First-principles data

Compound, Symmetry, Method, Result, experimental value
Ni(NO3)2 (nickelous nitrate), "P21/c, no. 14", r2SCAN+U, density 3.17 g/cm³; energy above competing phases -134 meV/atom, -
Co2O3 (dicobalt trioxide), "C2/c, no. 15", r2SCAN+U+rVV10, density 5.08 g/cm³; energy above competing phases 304 meV/atom, Co2O3 (phase not stated): density 5.18 g/cm³ (288 to 298 K)
Cs2CaI4, I4/mmm, r2SCAN+rVV10, density 3.87 g/cm³; energy above competing phases 28 meV/atom; cohesive energy 3.18 eV/atom, -
CaGeSCl, P-3m1, r²SCAN, density 2.86 g/cm³; energy above competing phases 33 meV/atom; cohesive energy 4.25 eV/atom, -